Simulation summary

PtCdPb [F-43m] by SCAN => density of states within about 0.4 eV of the Fermi level 0.404 states/eV per atom
Hf4Zr2C3N3 [Cm] by vdW-DF-cx => density of states within about 0.4 eV of the Fermi level 0.234 states/eV per atom